r2SCAN meta-GGA gives FeAsTe [P21/c] a misfit strain for the best simple lattice match to InP(001) of 3.8 %.